HfZrS₂Se₂ (space group Cm), under uniaxial strain of +3% in the [010] direction by MN12-SX => calculated band gap 1.6 eV
Ti₂Al (space group I4/mmm) by revTPSS => calculated band gap 0.0 eV
MoCuNi₂ (space group I4/mmm) by LAK => calculated band gap 0.0 eV
GeSi₅C₂ (space group Amm2), at the lattice parameters of SnSi₅C₂ by HSE => calculated band gap 0.0 eV
CaZnSi (space group I41md) by r²SCAN => calculated band gap 0.0 eV
SrHg₂O₃ (space group Immm) by WC => calculated band gap 0.0 eV
ScZrNi₂ (space group Cmmm) by r²SCAN => calculated band gap 0.0 eV
Sc₂O₂S (space group Immm) by PBE0 => calculated band gap 4.6 eV
K₂TlCl₃ (space group Immm), +1.5% biaxial (100) strain at constant perpendicular cell length by HSE => calculated band gap 4.9 eV
Ga₃In₂As₄Sb (space group Cm) by HSE => calculated band gap 0.6 eV
VZrTa₂Ge₂ (space group I4mm) by WC => calculated band gap 0.0 eV
WSnSe₃Te (space group P3m1) by OFR2 => calculated band gap 0.0 eV